aqueous [CoBr(H₂O)₅]²⁺ ion, oct., spin mult. 1; ωB97M-V/SMD//B3LYP-D4 with no outer waters (remark: a species may have a lower form); Wiberg bond order of the Co–Br bond 0.64; minimum cobalt–water Wiberg bond index 0.26; WBI_max(Co–OH₂) 0.35